Calculated properties

Within r2SCAN meta-GGA, F_i in a-In-Zn-O (In:Zn = 1:1) (site of a three-coordinate fluoride anion at charge -1, F bound to two Zn atoms at 2.04 and 2.11 Å and one In at 2.10 Å, Fermi energy at the conduction band edge, with respect to ½F2) (remark: a learned potential made the glass; not checked against measurements; one site in one model) is found to have an E^f (q = -1) of -3.24 eV.
trimethylsiloxy-functionalized α-cristobalite SiO2(101) (2.4 OSiMe3 and 2.4 OH per nm²) with adsorbed PCl3 (adsorbed without dissociation, 0.61/nm²) was studied in r²SCAN+rVV10 (remark: distant slab atoms move, so it may depend on the cell's size; one of several forms of this termination), where its smallest interatomic distance between non-bonded adsorbate P and surface H atoms equals 2.70 Å and its largest change in P-Cl bond length on adsorption equals 0.008 Å.
An In atom (bonded to 6 O; 2.52 Å from the defect) at interstitial H (charge -1; as a hydroxyl; nearest metals Zn at 2.2 Å, Zn at 2.3 Å, In at 2.5 Å, In at 2.6 Å and In at 2.7 Å) in amorphous InGaZnO4 (cooled at 270 K/ps) was studied in r2SCAN meta-GGA (remark: not checked against measurements; a learned potential made the glass; metals trap two of the electrons, and in HSE06 such forms are almost never as stable as charge +1; includes a lasting rearrangement of the glass; without the cell's charged background, about 0.2 eV higher per unit of positive charge; with the core hole its sign may differ), where its ΔE_B(In 1s, initial state) with respect to the pristine-film In average equals 0.34 eV and its In 1s binding energy shift in the initial-state approximation, relative to the same atom without the defect equals 0.42 eV.
Within GGA-PBEsol, antipolar orthorhombic (Pbca) ZrO2 with Sr on 3.12% of the cation sites and compensating vacancies on 1.56% of the O sites (clamped to the polar phase's (111) plane at +2% biaxial strain, in its own lowest orientation, one quasi-random Zr31SrO63 cell) (remark: not checked against measurements) is found to have a shortest lattice parameter of the pseudocubic cell of 5.090 Å, an intermediate pseudo-cubic cell parameter of 5.133 Å and a longest pseudocubic axis of 5.306 Å.
In on the Y site in YAG garnet was studied in DD-RSH-CAM (remark: a charge may not be stable; the carriers may be the host's own; the host's gap may be too wide), where its trap level E_t − E_v (2+/1+) equals 1.60 eV and its trap depth E_c − E_t (2+/1+) equals 6.49 eV.
initially bare a-Al2O3 after replacement of 2.7 O/nm² with F (2 F per O replaced) (1.11 nm^2 surface supercell) was studied in r²SCAN+rVV10 (remark: a rebuilt layer, which a real surface needn't reach; from a provisional projection; one patch of a glass that a learned potential made; the slab may be too thin), where its bond-averaged F-Al ICOHP for added F atoms with Al coordination number 2 equals -4.73 eV and its ⟨ICOBI⟩(F–Al), added F, CN_Al = 2 equals 0.35.
Within binary-encounter-Bethe (BEB) theory on Hartree-Fock orbitals with an ωB97M-V threshold, gaseous MoCl(NCMe)2 (name: bis(acetonitrile)chloromolybdenum) (remark: not checked against measurements; Hartree-Fock's electronic state may differ from DFT's) is found to have a total ionisation cross section σ_ion for 8 eV electrons of 0.449 Å², a total ionisation cross section σ_ion for 10 eV electrons of 1.28 Å², a total ionisation cross section σ_ion for 12 eV electrons of 2.68 Å², a total ionisation cross section σ_ion for 15 eV electrons of 5.22 Å², a total ionisation cross section σ_ion for 20 eV electrons of 9.60 Å² and a total ionisation cross section σ_ion for 30 eV electrons of 15.9 Å².
Within r2SCAN meta-GGA, the SnS-type phase of monolayer SnS (ε_biaxial = -1%, homogeneous +P to −P switching, clamped cell) (remark: not checked against measurements) is found to have an energy barrier for polarization reversal of 143.47 meV per 4-atom cell.
Within optB88-vdW//r²SCAN+rVV10, tetrakis(dimethylamido)hafnium adsorbed on clean (111) surface of platinum (simulation cell cross-section 1.07 nm²) (remark: not checked against measurements; its electronic state is in doubt) is found to have a molecular ΔE_ads (negative for binding) of -3.66 eV.
Within scalar-relativistic PBE0, a two-atom system of uncharged Se and Ag in free space (lowest-energy state found, separate α and β spatial orbitals) (remark: unlike r2SCAN's) is found to have an excess of α over β electrons at an interatomic distance of 0.35 Å of 3.
the gas-phase ion-pair formation e⁻ + MoHCl4 → MoCl4⁺ + H⁻ + e⁻ was studied in B2GP-PLYP-D3(BJ)//ωB97X-D3(BJ) (remark: not checked against measurements), where its thermochemical threshold E_th(0 K) equals 9.39 eV.
Within DD-PBE0 on HSE06 geometries, a defect pair of Zn on a lattice site and Zn on a lattice site in diamond cubic silicon (charge 0, spin 1, about D3d symmetry, nucleus: Si with 4 Si at 2.35 to 2.36 Å, 5.87 Å from the atom with the most spin, mean of 12 alike) (remark: the ground state is unsure; probably depends on the cell's size; the isotropic part lacks core polarization) is found to have an A_iso(²⁹Si) of -0.19 MHz and an axial component b of the ²⁹Si hyperfine tensor (A∥ = a + 2b) of -0.55 MHz.
Within LC-ωPBE-D3(BJ)/SMD//B3LYP-D4, H2PO4⁻-mediated Si–N bond breaking in the Si(NH2)3-NH2 cluster model of silicon nitride in water (3 extra explicit H2O, [etchant] = 1 M, associative pathway) (remark: this method missed its lab check; ωB97M-V's Si-N barriers are far below those from measured etch rates) is found to have an overall free-energy barrier ΔG‡ (25 °C, largest climb from the reactants or any earlier minimum) of 25.8 kJ/mol and a per-bond log10 TST rate (rate in s⁻¹) for 1 M etchant at T = 25 °C of 8.3.
An O atom (bonded to 2 In and 2 Zn; to 2 In and 1 Zn without the defect; 3.32 Å from the defect) at an O vacancy (charge +2; the missing O was bonded to 1 In and 3 Zn; nearest metals Zn at 1.8 Å, Zn at 2.4 Å, Zn at 2.5 Å, Zn at 2.9 Å and In at 3.2 Å) in amorphous mixed oxide of indium, gallium and zinc in the atomic proportions 5:1:6 was studied in r2SCAN meta-GGA (remark: not checked against measurements; a learned potential made the glass; without the cell's charged background, about 0.2 eV higher per unit of positive charge; with the core hole its sign may differ), where its ΔE_B(O 1s, initial state) with respect to the pristine-film O average equals -0.28 eV and its O 1s binding energy shift in the initial-state approximation, relative to the same atom without the defect equals 0.42 eV.
the reaction SiBrCl2* → SiCl2* + Br* on Si-terminated NbSi2(10-12) was studied in RPBE//rev-vdW-DF2, where its activation energy from the adsorbed reactant equals 0.17 eV.
The reaction C6H6N* + H2O → aniline + OH* at a full inhibitor layer of aniline (bound by aniline → C6H6N* + ½ H2; 5.4 per nm²) on clean (111) surface of copper (simulation cell cross-section 1.48 nm²) was studied in RPBE//r²SCAN+rVV10 (remark: r2SCAN+rVV10 missed its lab check on layers' densities and losses; the reference surface relaxed to a lower form), where its reaction barrier from the adsorbed state equals 0.20 eV, its energy of the transition state with respect to the separated reactants equals 1.01 eV, its final-state energy with products adsorbed, relative to reactants at infinite separation equals 0.79 eV, its reaction energy including product desorption, relative to the separated reactants equals -1.72 eV, its reaction energy from the separated reactants to the separated products, with the surface annealed equals -1.97 eV and its E_des of the gaseous product equals -2.51 eV.
Within ωB97M-V/SMD//B3LYP-D4 with no outer waters, PtCl(OH)5²⁻ (aq) (octahedral structure, 2S + 1 = 1) is found to have an intrinsic atomic orbital partial charge on platinum of 1.64 e, an IAO atomic charge of the chlorine ligand of -0.61 e, a mean IAO charge of the hydroxo ligands of -0.61 e and a highest IAO charge on any H atom of 0.373 e.
Within r²SCAN with semicore states, a Zn atom (bonded to 4 O at 1.93 to 2.09 Å) in amorphous mixed oxide of indium, gallium and zinc in the atomic proportions 1:3:6 (pristine structure from quench run 1) (remark: such values missed their lab check; a learned potential made the glass) is found to have a ⁶⁷Zn quadrupolar coupling constant C_Q of 20.3 MHz.
zinc blende GaN with Ca on 4.17% of the cation sites and Ta on 2.08% of the cation sites (stress-free, one quasi-random Ga45Ca2TaN48 cell) was studied in GGA-PBEsol (remark: not checked against measurements), where its energy referenced to the wurtzite polymorph equals 27.5 meV per formula unit.
the decomposition of surface-bound CH3C(C)CH2 to surface-bound CH3C(C)CH and hydrogen adatom on Ru(0001) was studied in rev-vdW-DF2 (remark: not checked against measurements), where its energy of reaction with all species adsorbed separately equals -0.24 eV.
gaseous IrOCl3⁻ (doublet, anion of: trichlorooxoiridium) was studied in ωB97M-V//ωB97X-D3(BJ) (remark: a ground state's spin is unsure), where its electronic energy of the S = 3/2 state relative to the S = 1/2 state equals 0.08 eV.
Within harmonic transition-state theory on RPBE//rev-vdW-DF2, Co(CH2CHCH)(CO)3* dissociation into Co(CO)3* and CH2CHCH* on the Al/Co-terminated CoAl(110) surface (remark: the program warned about an electronic state) is found to have a log10 of the forward rate constant in s⁻¹ at 200 °C of 12.1, a log10 of the forward rate constant in s⁻¹ at 300 °C of 12.2, a log10 of the forward rate constant in s⁻¹ at 400 °C of 12.2 and a log10 of the reverse rate constant in s⁻¹ at 300 °C, per site at unit coverages of 12.0.
Diffusion of interstitial N in titanium (Ti) in P63/mmc (highest saddle point along the three-dimensional migration path, N with 6 Ti in its first coordination shell) was studied in r2SCAN meta-GGA, where its N Bader charge equals -1.81 e and its volume of the N atom's Bader basin equals 12.2 Å3.
Within CCSD(T)//PBE0-D3(BJ), the gas-phase reaction RhF4 → RhF3 + F (remark: not checked against measurements; a large T1 diagnostic; the program warned about an electronic state) is found to have a reaction enthalpy Δ_rH at T = 298 K of 311.7 kJ/mol.
Within B2GP-PLYP-D3(BJ)//ωB97X-D3(BJ), gaseous NiCl2(py) (name: dichloro(pyridine)nickel) (remark: not checked against measurements; a ground state's spin is unsure) is found to have an IP_ad of 9.49 eV.
A surface Mo atom (bonded to 10 Mo, and to Ta of the adsorbate; 0.1 Å above the adsorbate-free surface's top heavy atom) beside reacted Ta(NMe2)5 (split into C8H24N4Ta (on Mo) and C2H6N (on Mo)) on pristine molybdenum (110) substrate (areal coverage of 0.89 per square nanometer) was studied in PBEsol ΔSCF on r²SCAN+rVV10 geometries (remark: its lab check passed, but had no case like this; other products may be lower), where its E_B(Mo 3d5/2) (E_F = 0, calibrated to one experimental line) equals 227.61 eV and its E_B(Mo 3d5/2) − E_B(substrate Mo 3d5/2) equals -0.29 eV.
Within rev-vdW-DF2//r²SCAN+rVV10, the reaction HCl(g) → Cl(surface) + 1/2 H2(g) on Cl-covered Pd(110) at a coverage of 7.0 Cl atoms/nm², starting from the clean surface (0.86 nm^2 surface supercell) (remark: r2SCAN+rVV10 missed its lab check; its electronic state is in doubt; r2SCAN+rVV10's magnetism here may be an artefact) is found to have a mean ΔE_rxn from zero up to this coverage of -0.90 eV.
an O vacancy with 2 of its neighboring O swapped for 2 N, near the a-HfO2/a-In3GaZn2O8 interface (0.1 Å deep in a-HfO2, measured from interface 1) was studied in r2SCAN meta-GGA (remark: one site in one model; a lower structure may be missing; the defect moves or rebonds away from this site; not checked against measurements), where its E_pass (N2 and O2 molecular references, < 0 if exothermic) at E_F = E_midgap of amorphous In3GaZn2O8 equals 7.46 eV.
BCl3 on Ge(100)-(2×1) where every dimer carries one OH on one atom and one H on the other, the OH always on the same side of the row (adsorbed without dissociation, 0.78/nm²) was studied in r²SCAN+rVV10 (remark: not checked against measurements; at best metastable, as a reacted form is lower in r2SCAN+rVV10), where its adsorption energy (negative if bound) equals -1.45 eV.
Within rev-vdW-DF2, a layer of CH3C adsorbed on the (001) face of beta-Mo2N terminated by both molybdenum and nitrogen (cell cross-section 1.08 nm^2) is found to have a Φ at 4.6 adsorbates per nm² of 3.09 eV, an average QTAIM (Bader) charge per adsorbate at 4.6 nm⁻² of -1.01 e, a Φ at 5.6 adsorbates per nm² of 2.88 eV, an average QTAIM (Bader) charge per adsorbate at 5.6 nm⁻² of -1.04 e, a Φ at 6.5 adsorbates per nm² of 3.12 eV and an average QTAIM (Bader) charge per adsorbate at 6.5 nm⁻² of -0.88 e.
Within r²SCAN+rVV10, MoOF4 adsorbed on clean C54-TiSi2(001) surface (simulation cell cross-section 1.57 nm²) (remark: not checked against measurements; a lower, reacted state exists; the slab has a lower form) is found to have a molecular ΔE_ads (negative for binding) of -2.93 eV.
Within PBEsol ΔSCF on r²SCAN geometries, a Si self-interstitial in 4H-silicon carbide in P63mc (4H polytype, charge +2, atom: Si with 4 C at 1.82 to 2.00 Å and 1 Si at 2.36 Å, bonded to the defect's own Si) (remark: such values missed their lab check; the frozen core may make Si's shifts 10 to 20% too large) is found to have a Si 2p binding energy shift with respect to the corresponding site in the pristine bulk of 1.46 eV and a Si 2p XPS chemical shift vs. the mean of all silicon sites in the defect-free crystal of 1.44 eV.